Calculated properties

| Formula | Symmetry | Case | Functional | ⟨dNN⟩ [angstrom] | Film thickness measured between the outermost atomic centers [angstrom] | Separation of the closest pair of atoms [angstrom] |
|---|---|---|---|---|---|---|
| CaZrP2 | R3m | (11-20) surface, 3.8 Å film | DFT-r2SCAN | 2.537 | 2.285 | 2.473 |